Calculations on the reaction Si-H* + Hf(NEtMe)4 → Si-Hf(NEtMe)3* + HNEtMe (Hf(NEtMe)4 = tetrakis(ethylmethylamido)hafnium) on Si0.5Ge0.5(100)-(2×1), with one H on each dimer atom (1.22 nm² cell, gas at 10 Pa) with transition-state theory on rev-vdW-DF2//r2SCAN+rVV10 (remark: this method missed its lab check on sticking probabilities; crowded by its periodic images; one random arrangement of the alloy; with estimated vibrations) yield a log10(r_net / s⁻¹) per site at 150 °C, competing reactions neglected of -2.4, a log10(r_net / s⁻¹) per site at 250 °C, competing reactions neglected of -2.8, a log10(r_net / s⁻¹) per site at 350 °C, competing reactions neglected of -3.0 and a log10(r_net / s⁻¹) per site at 450 °C, competing reactions neglected of -3.2.